HSE06@PBE gives K1 La1 O6 Sn2 [No. 123] a calculated minimum vertical band gap of 3.663 eV.

WC predicts that bismuth chloride (BiCl3) [No. 176] has a hole effective mass (harmonic mean over directions) of 1.813 mₑ.

PET-MAD-S 1.6 (machine-learned potential) gives MgSiAs2 [R-3m] a G_Hill of 46.94 GPa, a Hill-averaged Young's modulus of 116.9 GPa, a single-crystal elastic constant C11 of 141.0 GPa, a single-crystal elastic constant C12 of 54.26 GPa, a single-crystal elastic constant C13 of 40.24 GPa and a single-crystal elastic constant C33 of 137.3 GPa.

DFT (LDA) predicts that SnTiTe4 [P-3m1] (at 6 GPa) has a calculated energy band gap of 0.00 eV.